La2AgPO2 (P3m1) by DD-r²SCANH with spin-orbit coupling => calculated electronic band gap 0.60 eV
Bi3NiMn4 (No. 10) by r2SCAN meta-GGA => calculated electronic band gap 0.00 eV
BiLa7O12 (No. 148) by HSE06 hybrid DFT => calculated minimum vertical gap between the valence and conduction bands 4.33 eV
Nb5Hf11N16 (No. 107) by GGA-PBEsol => total magnetic moment per atom 0.00 μB per atom